Be on C's site in 4H-SiC (P63mc) (in its lowest form at each charge) was studied in DD-r2SCAN (remark: the same atoms are lower as another defect; not checked against measurements), where its relaxation volume in charge state -2 with the Fermi level at the valence band maximum equals 11.0 Å^3, its trace of the relaxation volume tensor for q = -2, E_F at the CBM equals 10.0 Å^3, its strain derivative of the defect formation energy, dE_f/dε, for biaxial tension in the (001) plane, q = -2, E_F at the VBM equals -230 meV/% and its dE^f/dε under [100] uniaxial tension, charge state -2, E_F = E_V equals -92 meV/%.